Computed values

1. KInBr3 (space group R3): r2SCAN0 theoretical minimum direct band gap 3.686 eV